Calculated properties

Compound, Symmetry, Case, Theory, Result
HfTeHBr, R3m, -, HSE06+D3, length of lattice vector a 3.625 angstrom; c lattice constant 21.86 angstrom; calculated density 7.753 g/cm^3; average nearest-neighbour interatomic distance 2.454 angstrom; mean nearest-neighbour (NN) distance of tellurium for a coordination number of 6 2.855 angstrom
stannite SnHgCu2Se4, -, "Cl on the Se site (Cl_Se), 1 of 16 replaced", r2SCAN, length of lattice vector a 5.854 angstrom; c lattice constant 11.59 angstrom; average distance from the impurity site to the 4 nearest atoms 2.702 angstrom; change in average atomic volume 0.520 %